First-principles data

| crystal | space group | method | result |
|---|---|---|---|
| MgLaCuGa | F-43m, #216 | PET-MAD-S 1.6 (machine-learned potential) | bulk modulus 57 GPa |
| W2SnSe3S2Te | Cm, #8 | HSE06 | theoretical VBM–CBM gap 0.6 eV |
| Cd2SnS4 | I-42m | PBEsol | εs 9 |
| RbNiSe2 | I-4m2 | r2SCAN+rVV10 | average volume per atom 25 Å3/atom |